First-principles data

AFQMC on cohesion (against r2SCAN) predicts that BeGeN₂ (Pna2₁) has a ΔE_coh (AFQMC − DFT) of 0.03 eV atom⁻¹.